Simulation summary

Compound & Space group & System & Theory & Bulk modulus [GPa] & measured \\
\hline
In$_{6}$GaPAs$_{6}$ & #44 & - & SevenNet-0+D3(BJ) (machine-learned potential) & 53 & - \\
rock-salt GeS & Fm-3m & - & MS2 & 70 & GeS (alpha-SnS type, Pnma): bulk modulus 40.7 GPa \\
ordered Cs$_{0.25}$Rb$_{0.75}$I$_{0.5}$Br$_{0.5}$ & #139 & - & LDA & 16 & - \\
Fe$_{6}$Co$_{6}$PtNi & #99 & - & EAM (force field) & 189 & - \\
Mg$_{3}$Cu$_{3}$Sb$_{4}$ & #215 & - & PET-OMAD-S (machine-learned potential) & 56 & - \\
Pt$_{4}$CuAl$_{3}$ & #156 & - & MACE-MPA-0 (machine-learned potential) & 167 & - \\
CoNi$_{2}$Al$_{2}$ & #139 & - & MACE-MPA-0 (machine-learned potential) & 165 & - \\
TiV$_{3}$O$_{8}$ & #47 & - & PET-OMat-S (machine-learned potential) & 224 & - \\
Ru$_{4}$Ge$_{3}$Pb & #146 & - & PET-OMat-S (machine-learned potential) & 151 & - \\
ordered TaHf$_{0.5}$Ti$_{0.5}$O$_{4}$ & #71 & - & MACE-MPA-0 (machine-learned potential) & 202 & - \\
ordered PbTi$_{0.5}$Zr$_{0.5}$O$_{3}$ & #123 & - & SevenNet-l3i5 (machine-learned potential) & 163 & PbTi0.5Zr0.5O3 (alloy): bulk modulus 76 GPa (ceramic, sample possibly porous) \\
RuCoAl$_{2}$ & #225 & - & MACE-MPA-0 (machine-learned potential) & 203 & - \\
ordered Mg$_{0.25}$Cd$_{0.5}$Zn$_{0.25}$Te & #6 & - & PBEsol & 42 & - \\
SnSi$_{5}$C$_{6}$ & #156 & - & PET-OMat-S (machine-learned potential) & 183 & - \\
GeSi$_{2}$C$_{3}$ & #186 & using the SnSi$_{2}$C$_{3}$ cell parameters & PBEsol & 128 & - \\
ZnPbCl$_{6}$ & #148 & - & MACE-MPA-0 (machine-learned potential) & 19 & - \\